Computed values

neptunium dodecaboride (NpB12) (space group Fm-3m, #225), (0 0 1) surface plane, 11.1 Å thick layer by DFT (LDA) => net spin moment 0.23 μB/atom
VMn3Te8 (space group R-3m, #166), two-dimensional crystal, layer count 2 by vdW-DF-C09 => net spin moment 0.86 μB/atom
HfMoO4 (space group I41/amd), (110) surface, 5.3 Å film by DFT-PBEsol (remark: doubtful: two programs disagree under PBEsol) => net spin moment 0.33 μB/atom
MnFeNi2 (11-20) (space group R3m, #160), 4.9 Å thick layer by hybrid DFT (HSE06) (remark: doubtful: the result may owe much to the strain of another method's geometry) => net spin moment 2.18 μB/atom
W2FeB2 (space group P4/mbm) by TM => net spin moment 0.36 μB/atom
SmMoO4 (space group I41/amd) by DFT (r2SCAN) => net spin moment 1.00 μB/atom
TaRuCoGa (space group F-43m), (110) surface, 6.4 Å film by DFT-PBEsol => net spin moment 0.00 μB/atom
Pt6Ni5P (space group Immm, #71) by r2SCAN+rVV10 => net spin moment 0.46 μB/atom